Simulation summary

Na2MnSnSe4 (I-4), neutral Na vacancy (site 1 of 2), 32-atom cell by LDA -> net spin magnetisation per cell 1 Bohr magnetons, largest local magnetic moment (spin contribution) 4.328 Bohr magnetons
LiNbO3-type ZnSnO3, Mo_{Sn} center, 1 in 8 by r²SCAN -> net spin magnetisation per cell 2.001 Bohr magnetons
Ta2NbVO10 (Amm2, no. 38), Va_{O}^0 center (site 1 of 6), 28-atom cell by OFR2 -> net spin magnetisation per cell 2 Bohr magnetons, largest local magnetic moment (spin contribution) 0.866 Bohr magnetons
Ge9Si5 (Cm, no. 8), Vac_{Ge}^0 center (site 1 of 9), 42-atom cell by r²SCAN (remark: doubtful: the moment doesn't fit the electron count, so bands are partly filled on this k-mesh) -> net spin magnetisation per cell 1.102 Bohr magnetons, largest local magnetic moment (spin contribution) 0.156 Bohr magnetons
delafossite ScCuO2 (R-3m, no. 166), Te_{Sc} center, 1 in 7 by TM -> net spin magnetisation per cell 0.999 Bohr magnetons, largest local magnetic moment (spin contribution) 0.324 Bohr magnetons
MnPt3O6 (Cmmm), neutral Pt vacancy (6-fold site), 30-atom cell by r²SCAN (remark: not the ground state) -> net spin magnetisation per cell 11 Bohr magnetons
Mg3Cd3S4Te2 (P3m1, no. 156), As_{Te} center (next to 3 Cd and 1 Mg), 1 in 8 by GGA-PBEsol (remark: doubtful: the moment doesn't fit the electron count, so bands are partly filled on this k-mesh) -> net spin magnetisation per cell 0.556 Bohr magnetons, largest local magnetic moment (spin contribution) 0.145 Bohr magnetons
HfIrRh2 (P4/mmm, no. 123), Co_{Rh} center, 1 in 16 by GGA-PBEsol (remark: doubtful) -> net spin magnetisation per cell 0.418 Bohr magnetons, largest local magnetic moment (spin contribution) 0.449 Bohr magnetons